Compound, Case, Theory, Result
encounter complex in the gas-phase protolytic reaction of Ga(C2H5)(CH3O)2 with CH3OH yielding Ga(CH3O)3 and C2H6, singlet state, ωB97X-D3(BJ), d(Ga–C) for the bond broken by the reaction 1.96 angstrom; Mayer bond index of the Ga-C bond that the reaction cleaves 1.04; d(H–O) for the bond broken by the reaction 0.98 angstrom; Mayer bond index of the H-O bond that the reaction cleaves 0.91; r_Ga–O (bond formed during the reaction) 2.11 angstrom; Mayer bond order of the Ga–O bond formed in the reaction 0.38
the reactant complex of the gas-phase protolysis Ga(CH3)3 + (CH3)2NNH2 → Ga(CH3N(CH3)NH)(CH3)2 + CH4, singlet, ωB97X-D3(BJ), d(Ga–C) for the bond broken by the reaction 2.00 angstrom; Mayer bond index of the Ga-C bond that the reaction cleaves 1.00; d(H–N) for the bond broken by the reaction 1.01 angstrom; Mayer bond index of the H-N bond that the reaction cleaves 0.98; r_Ga–N (bond formed during the reaction) 2.19 angstrom; Mayer bond order of the Ga–N bond formed in the reaction 0.33